With DFT-r2SCAN, we obtain for cubic NbOsSb (space group F-43m) an energy of formation of -0.39 eV per atom.